With r2SCAN+rVV10 shifted to the HSE06 gap, we obtain for hexagonal TlSbO3 in P6_322 a refractive index at long wavelengths of 2.07, an electronic permittivity of 4.30, a refractive index at 589 nm of 2.16, a birefringence at long wavelengths of 0.040, a birefringence at 589 nm of 0.047 and a Abbe number of 16. Calculations on monoclinic C4H3BrClN3 in P2_1/c with r2SCAN+rVV10 yield a mean Bader basin volume (C) of 8.1 Å³, a mean Bader basin volume (H) of 3.8 Å³, a mean Bader basin volume (N) of 15.8 Å³, a mean Bader basin volume (Br) of 34.4 Å³ and a mean Bader basin volume (Cl) of 29.3 Å³. With r2SCAN+rVV10, we obtain for monoclinic K2Pu2VS6 in C2/m a spin polarisation of current of 100 %. Calculations on orthorhombic Pd5Pt4Zn in Pmmm with r²SCAN yield a states at the Fermi level per eV per atom of its element (Pd 4d) of 1.27, a states at the Fermi level per eV per atom of its element (Pt 5d) of 1.65 and a states at the Fermi level per eV per atom of its element (Zn 3d) of 0.010. With r2SCAN+U, we obtain for tetragonal NaMn2AcF8 in I-4 a mean Bader charge (Na) of 0.92 e, a mean Bader charge (Mn) of 1.64 e, a mean Bader charge (Ac) of 2.48 e and a mean Bader charge (F) of -0.84 e. Calculations on trigonal Li2SeBr6 in P-31m with r2SCAN+rVV10 yield a field gradient Vzz (Li) of 0.00 ×10²¹ V/m², a field gradient Vzz (Se) of 0.127 ×10²¹ V/m², a field gradient's asymmetry (Se) of 0.00, a field gradient Vzz (Br) of 46.3 ×10²¹ V/m², a field gradient's asymmetry (Br) of 0.06 and a quadrupole coupling size (Br) of 346 MHz. With r2SCAN+rVV10, we obtain for CsLi2I3 in Cmcm an energy above hull of 4 meV/atom, a cohesive energy of 2.90 eV/atom, a density of 3.89 g/cm³ and a formation energy with spin-orbit coupling of -1.492 eV/atom. Calculations on tetragonal HfZr2In in P4/mmm with r²SCAN yield a quadrupole coupling size (Zr) of 5.95 MHz, a highest NQR line (Zr) of 1.78 MHz, a field gradient Vzz (In) of -13.0 ×10²¹ V/m², a field gradient's asymmetry (In) of 0.00, a quadrupole coupling size (In) of 242 MHz and a highest NQR line (In) of 40.3 MHz. Calculations on triclinic C14H11CdClN4S in P-1 with r2SCAN+rVV10 yield a distance to the next valence band of 0.01 eV. With r²SCAN, we obtain for hexagonal HfZnGa in P-6m2 a field gradient Vzz (Hf) of -25.7 ×10²¹ V/m², a field gradient's asymmetry (Hf) of 0.00, a quadrupole coupling size (Hf) of 2092 MHz, a highest NQR line (Hf) of 448 MHz, a field gradient Vzz (Zn) of 1.76 ×10²¹ V/m² and a field gradient's asymmetry (Zn) of 0.00. With r2SCAN+rVV10, we obtain for monoclinic BiInTeS2 in P2_1/m a quadrupole coupling size (In) of 251 MHz, a highest NQR line (In) of 41.6 MHz, a field gradient Vzz (Te) of 25.8 ×10²¹ V/m² and a field gradient's asymmetry (Te) of 0.91. Calculations on orthorhombic La5YCu6 in Immm with r²SCAN yield a states at the Fermi level of 0.70 per eV per atom. Calculations on the 121Sb Mössbauer effect in rhombohedral Ni2Sb3 in R-3c with r²SCAN yield an isomer shift against InSb (Sb) of -0.71 mm/s, a quadrupole coupling (Sb) of -7.46 mm/s, a field gradient Vzz (Sb) of 17.0 ×10²¹ V/m² and a field gradient's asymmetry (Sb) of 0.40. With r2SCAN+rVV10, we obtain for tetragonal K2IF in P4/nmm a nearest neighbours (K–F) of 2.48 Å and a nearest neighbours (K–I) of 3.52 Å. With r2SCAN+rVV10, we obtain for orthorhombic KTl2AuO2 in Pnnm an electron mass (along b) of 0.41 m_e, an electron mass (along a) of 0.55 m_e and an electron mass (along c) of 1.1 m_e. Calculations on tetragonal NaCmMo2O8 in I-4 with r²SCAN yield an electron density of states mass of 3.7 m_e, an effective density of conduction states at 300 K of 1.8e+20 per cm³, a distance to the next conduction band of its spin of 0.16 eV, a hole mass of 16 m_e, a hole density of states mass of 12 m_e and an effective density of valence states at 300 K of 1e+21 per cm³.